Computed values

When the strontium cobalt germanide SrCoGe2 (R-3m) is calculated with r²SCAN, the interband ε2 (3 eV) is 6.8 and the interband ε2 (5 eV) is 10. When the lithium silver ruthenium oxide LiAg3Ru2O6 (C2/m) is calculated with r²SCAN, the bulk over shear modulus is 3.35, the longitudinal sound speed is 4.89 km/s, the transverse sound speed is 2.26 km/s, the mean sound speed is 2.55 km/s, the Debye temperature is 329 K and the minimum lattice thermal conductivity is 0.99 W/(m K). We ran r²SCAN on Pt12Si5 (I4/m) and found that its states at the Fermi level is 0.35 per eV per atom. When EuAg5In intermetallic (Pnma) is calculated with r²SCAN, the states at the Fermi level per eV per atom of its element (Eu 5d) is 0.53, the states at the Fermi level per eV per atom of its element (Eu 4f) is 0.52, the states at the Fermi level per eV per atom of its element (Ag 4d) is 0.045, the states at the Fermi level per eV per atom of its element (In 5s) is 0.059 and the states at the Fermi level per eV per atom of its element (In 5p) is 0.84. We ran r²SCAN+U+rVV10 on the lithium manganese bromide LiMn3Br8 (R-3m) and found that its volume is 26 Å³ per atom. When Ti3VMo intermetallic (P2_1/m) is calculated with r²SCAN, the resistivity times mean free path along worst axis is 24.2 ×10⁻¹⁶ Ω m². We ran r²SCAN on the thulium cobalt silicide TmCoSi2 (Cmcm) and found that its interband ε2 (0.5 eV) is 43, its interband ε2 (0.75 eV) is 33, its interband ε2 (1 eV) is 21, its interband ε2 (1.25 eV) is 16, its interband ε2 (1.5 eV) is 15 and its interband ε2 (2 eV) is 10. We ran r²SCAN on Cs2CuCl2F4 (I4/mmm) and found that its mean Bader charge (Cs) is 0.91 e, its mean Bader charge (Cu) is 1.35 e, its mean Bader charge (Cl) is -0.08 e and its mean Bader charge (F) is -0.75 e. We ran r²SCAN on Ca3PdAg2 intermetallic (Cmmm) and found that its permittivity at 633 nm (ε1) is -12 and its permittivity at 633 nm (ε2) is 7.0. When Sm3Sb5O12 (I-43m) is calculated with r²SCAN, the hydrostatic bulk modulus is 67.6 GPa. We ran r²SCAN on HfNbN (P3m1) and found that its nearest neighbours (Hf–N) is 2.22 Å and its nearest neighbours (Nb–N) is 2.22 Å. When the nickel iridium silicide Ni7Ir3Si4 (C2/m) is calculated with r²SCAN, the energy of formation is -0.4 eV per atom. We ran r²SCAN on Ta2WZn intermetallic (P4/mmm) and found that its nearest neighbours (Ta–W) is 2.77 Å and its nearest neighbours (Ta–Zn) is 2.78 Å. When the bismuth copper sulfide BiCu3S4 (Pmn2_1) is calculated with r²SCAN, the resistivity times mean free path along worst axis is 31.4 ×10⁻¹⁶ Ω m². When Ho3Pt4 (R-3) is calculated with r²SCAN, the plasma frequency is 2.99 eV, the rms Fermi velocity is 4.52 ×10⁵ m/s, the resistivity times mean free path is 26.8 ×10⁻¹⁶ Ω m², the lowest plasma frequency is 2.86 eV, the highest plasma frequency is 3.25 eV and the resistivity times mean free path along best axis is 23.1 ×10⁻¹⁶ Ω m². When C10H10AgClN4O4S (P2_12_12) is calculated with r²SCAN+SOC, the valence spin splitting is 12 meV, the valence spin splitting coefficient α is 0.09 eV Å and the conduction spin splitting is 2 meV. We ran r²SCAN+SOC on CdSO4 (Cmcm) and found that its valence spin splitting is 0.00 meV, its valence spin splitting coefficient α is 0.00 eV Å, its conduction spin splitting is 0.00 meV and its conduction spin splitting coefficient α is 0.00 eV Å. We ran r²SCAN on La3Ag (Imm2) and found that its elastic constant (C11) is 53.5 GPa, its elastic constant (C12) is 18.7 GPa, its elastic constant (C13) is 27.5 GPa, its elastic constant (C22) is 50.5 GPa, its elastic constant (C23) is 32.0 GPa and its elastic constant (C33) is 51.5 GPa. When the palladium zinc selenide Pd5ZnSe (P4/mmm) is calculated with r²SCAN, the shear modulus is 52.0 GPa, the Young's modulus is 140 GPa, the Poisson ratio is 0.35, the density is 10.3 g/cm³, the hydrostatic bulk modulus is 152 GPa and the universal anisotropy index is 0.51. When the gold arsenide AuAs2 (C2/c) is calculated with HSE06, the calculated band gap is 0.0 eV. When the cesium thallium uranium bromide CsTl2UBr6 (P2_1/c) is calculated with r²SCAN+U, the energy above hull is 30 meV/atom and the density is 5.08 g/cm³. When the barium lanthanum yttrium sulfide Ba3LaYS6 (R-3c) is calculated with r²SCAN+rVV10, the shear modulus is 29.7 GPa, the Young's modulus is 74.4 GPa, the Poisson ratio is 0.25, the density is 4.43 g/cm³, the hydrostatic bulk modulus is 50.0 GPa and the universal anisotropy index is 0.27. We ran r²SCAN+U on RbCr(SO4)2 (P-3) and found that its elastic constant (C11) is 91.1 GPa, its elastic constant (C12) is 8.7 GPa, its elastic constant (C13) is 17.7 GPa, its elastic constant (C33) is 34.6 GPa, its elastic constant (C44) is 25.6 GPa and its elastic constant (C14) is 0.2 GPa. When CaRuO3 (R-3c) is calculated with r²SCAN, the mean spins with what they induce (Ru) is 1.99 μB. When the yttrium silver telluride YAg5Te4 (Immm) is calculated with r²SCAN+SOC, the valence spin splitting is 0.00 meV, the valence spin splitting coefficient α is 0.00 eV Å, the conduction spin splitting is 0.00 meV and the conduction spin splitting coefficient α is 0.00 eV Å. We ran r²SCAN on calcium oxide (Cmcm) and found that its calculated least direct gap is 3.96 eV. As measured, CaO (phase not stated) has a smallest direct gap of 6.93 eV (85 K, from exciton states). We ran r²SCAN+rVV10 on C13H13NO3 (P-1) and found that its distance to the next valence band is 0.21 eV. We ran r²SCAN on InCrSeF2 (P4/mmm) and found that its energy of formation is -1.8 eV per atom. When lanthanum(III) telluride (Pnma) is calculated with r²SCAN+rVV10, the mean Bader basin volume (La) is 23.4 Å³ and the mean Bader basin volume (Te) is 41.4 Å³. We ran r²SCAN+U+rVV10 on Tl2Fe2Br7 (Cm) and found that its mean Bader basin volume (Tl) is 32.6 Å³, its mean Bader basin volume (Fe) is 15.0 Å³ and its mean Bader basin volume (Br) is 39.1 Å³. We ran r²SCAN on YPt5Al intermetallic (P4/mmm) and found that its electrons per atom (filled shells, Y 4d) is 2.2, its band centre from the Fermi level (filled shells, Y 4d) is -3.08 eV, its electrons per atom (filled shells, Pt 5d) is 9.0, its band centre from the Fermi level (filled shells, Pt 5d) is -2.86 eV, its electrons per atom (filled shells, Al 3p) is 2.2 and its band centre from the Fermi level (filled shells, Al 3p) is -3.77 eV. We ran r²SCAN on LaSn3 (P63/mmc) and found that its colour CIELAB (L*) is 85, its colour CIELAB (a*) is 2, its colour CIELAB (b*) is 3 and its colour CIELAB (C*) is 3.